Computed values

PBEsol on rescaled r2SCAN geometries run on Al3Ir (P63/mmc), free-standing 0.56 nm diameter [10-10] nanowire, 12 atoms per repeat, as Al9Ir3, 300 K, current along the wire (remark: not checked against measurements; partly reconstructed from the ideal cut) finished: ballistic conductance (Fermi level shifted by -0.2 eV) = 0.997 G₀, ballistic conductance (Fermi level shifted by -0.1 eV) = 0.933 G₀, ballistic conductance (Fermi level shifted by +0.1 eV) = 0.787 G₀, ballistic conductance (Fermi level shifted by +0.2 eV) = 0.628 G₀
PBEsol + non-self-consistent spin-orbit coupling on rescaled r2SCAN geometries run on trigonal Ta2N (P-3m1), freestanding 0.65-nm-diameter nanowire oriented along the [0001] direction, periodic Ta8N4 cell of 12 atoms, current parallel to the wire, at 300 K (remark: not checked against measurements; run without spin, though it may be magnetic) finished: ballistic conductance (Fermi level shifted by -0.2 eV) = 1.24 G₀, ballistic conductance (Fermi level shifted by -0.1 eV) = 1.02 G₀, ballistic conductance (Fermi level shifted by +0.1 eV) = 1.31 G₀, ballistic conductance (Fermi level shifted by +0.2 eV) = 2.01 G₀
PBEsol + non-self-consistent spin-orbit coupling on rescaled r2SCAN geometries run on trigonal Pd2Al3 (P-3m1), freestanding 1.25-nm-diameter nanowire oriented along the [0001] direction, periodic Al24Pd16 cell of 40 atoms, current parallel to the wire, at 300 K (remark: not checked against measurements) finished: ballistic conductance (Fermi level shifted by -0.2 eV) = 7.97 G₀, ballistic conductance (Fermi level shifted by -0.1 eV) = 7.86 G₀, ballistic conductance (Fermi level shifted by +0.1 eV) = 8.04 G₀, ballistic conductance (Fermi level shifted by +0.2 eV) = 9.46 G₀
PBEsol on rescaled r2SCAN geometries run on NbSi2 (P6222), free-standing 0.58 nm diameter [10-10] nanowire, 15 atoms per repeat, as Nb5Si10, 300 K, current along the wire (remark: not checked against measurements; partly reconstructed from the ideal cut) finished: ballistic conductance = 0.987 G₀, ballistic conductance per cross-sectional area = 0.292 ×10¹⁵ S/m², ratio to the bulk's ballistic conductance per area = 0.838, ratio to the bulk's conductivity (at the same constant relaxation time) = 0.366
PBEsol on rescaled r2SCAN geometries run on cubic OsAl (Pm-3m), freestanding 1.21-nm-diameter nanowire oriented along the [110] direction, periodic Al18Os18 cell of 36 atoms, current parallel to the wire, at 300 K (remark: not checked against measurements; functionals differ widely on its moments) finished: ballistic conductance (Fermi level shifted by -0.2 eV) = 6.15 G₀, ballistic conductance (Fermi level shifted by -0.1 eV) = 6.82 G₀, ballistic conductance (Fermi level shifted by +0.1 eV) = 4.76 G₀, ballistic conductance (Fermi level shifted by +0.2 eV) = 4.63 G₀
r2SCAN run on tetragonal Mo2N (I41/amd), freestanding 0.48-nm-diameter nanowire oriented along the [110] direction, periodic Mo6N3 cell of 9 atoms, current parallel to the wire, at 300 K (remark: not checked against measurements; partly reconstructed from the ideal cut; magnetic here, unlike the bulk, perhaps spuriously; functionals differ widely on its moments; another spin state competes) finished: ballistic conductance (Fermi level shifted by -0.2 eV) = 1.06 G₀, ballistic conductance (Fermi level shifted by -0.1 eV) = 0.129 G₀, ballistic conductance (Fermi level shifted by +0.1 eV) = 0.0982 G₀, ballistic conductance (Fermi level shifted by +0.2 eV) = 0.465 G₀
PBEsol on rescaled r2SCAN geometries run on cubic PtAl2 (Fm-3m), freestanding 1.05-nm-diameter nanowire oriented along the [110] direction, periodic Al14Pt7 cell of 21 atoms, current parallel to the wire, at 300 K (remark: not checked against measurements; partly reconstructed from the ideal cut) finished: ballistic conductance (Fermi level shifted by -0.2 eV) = 5.81 G₀, ballistic conductance (Fermi level shifted by -0.1 eV) = 6.10 G₀, ballistic conductance (Fermi level shifted by +0.1 eV) = 6.60 G₀, ballistic conductance (Fermi level shifted by +0.2 eV) = 5.38 G₀
PBEsol on rescaled r2SCAN geometries run on TiAl (P4/mmm), free-standing 1.27 nm diameter [001] nanowire, indices of the four-atom cell, 32 atoms per repeat, as Al16Ti16, 300 K, current along the wire (remark: not checked against measurements) finished: ballistic conductance (Fermi level shifted by -0.2 eV) = 8.12 G₀, ballistic conductance (Fermi level shifted by -0.1 eV) = 8.83 G₀, ballistic conductance (Fermi level shifted by +0.1 eV) = 7.57 G₀, ballistic conductance (Fermi level shifted by +0.2 eV) = 8.53 G₀
RPBE on rescaled r2SCAN geometries run on AuAl2 (Fm-3m), free-standing 0.96 nm diameter [100] nanowire, 24 atoms per repeat, as Al16Au8, 300 K, current along the wire (remark: not checked against measurements) finished: ballistic conductance = 4.83 G₀, ballistic conductance per cross-sectional area = 0.504 ×10¹⁵ S/m², ratio to the bulk's ballistic conductance per area = 0.693, ratio to the bulk's conductivity (at the same constant relaxation time) = 0.408
PBEsol on rescaled r2SCAN geometries run on tetragonal Os2Al3 (I4/mmm), freestanding 0.47-nm-diameter nanowire oriented along the [100] direction, periodic Al2Os2 cell of 4 atoms, current parallel to the wire, at 300 K (remark: not checked against measurements; the relaxation wasn't fully converged) finished: ballistic conductance = 3.03 G₀, ballistic conductance per cross-sectional area = 1.33 ×10¹⁵ S/m², ratio to the bulk's ballistic conductance per area = 2.39, ratio to the bulk's conductivity (at the same constant relaxation time) = 2.73, share of the ballistic conductance in the majority spin channel = 34 %
RPBE on rescaled r2SCAN geometries run on trigonal Ni2Al3 (P-3m1), freestanding 1.08-nm-diameter nanowire oriented along the [2-1-10] direction, periodic Al16Ni11 cell of 27 atoms, current parallel to the wire, at 300 K (remark: not checked against measurements) finished: ballistic conductance (Fermi level shifted by -0.2 eV) = 7.08 G₀, ballistic conductance (Fermi level shifted by -0.1 eV) = 5.76 G₀, ballistic conductance (Fermi level shifted by +0.1 eV) = 6.19 G₀, ballistic conductance (Fermi level shifted by +0.2 eV) = 5.96 G₀
r2SCAN run on tetragonal Al3Hf (I4/mmm), freestanding 0.62-nm-diameter nanowire oriented along the [100] direction, D0_22, 7-atom repeat unit (Al5Hf2), T = 300 K, axial transport (remark: not checked against measurements; magnetic here, unlike the bulk, perhaps spuriously; another spin state competes) finished: ballistic conductance = 1.59 G₀, ballistic conductance per cross-sectional area = 0.407 ×10¹⁵ S/m², ratio to the bulk's ballistic conductance per area = 0.780, ratio to the bulk's conductivity (at the same constant relaxation time) = 0.593, share of the ballistic conductance in the majority spin channel = 68 %
RPBE on rescaled r2SCAN geometries run on hexagonal TaN (P-6m2), freestanding 1.56-nm-diameter nanowire oriented along the [2-1-10] direction, periodic Ta26N26 cell of 52 atoms, current parallel to the wire, at 300 K (remark: not checked against measurements) finished: ballistic conductance = 11.8 G₀, ballistic conductance per cross-sectional area = 0.470 ×10¹⁵ S/m², ratio to the bulk's ballistic conductance per area = 11.4, ratio to the bulk's conductivity (at the same constant relaxation time) = 10.5, share of the ballistic conductance in the majority spin channel = 55 %
RPBE on rescaled r2SCAN geometries run on orthorhombic RhSi (Pnma), freestanding 0.61-nm-diameter nanowire oriented along the [100] direction, periodic Rh6Si6 cell of 12 atoms, current parallel to the wire, at 300 K (remark: not checked against measurements; functionals differ widely on its moments) finished: ballistic conductance (Fermi level shifted by -0.2 eV) = 2.54 G₀, ballistic conductance (Fermi level shifted by -0.1 eV) = 1.53 G₀, ballistic conductance (Fermi level shifted by +0.1 eV) = 2.04 G₀, ballistic conductance (Fermi level shifted by +0.2 eV) = 2.21 G₀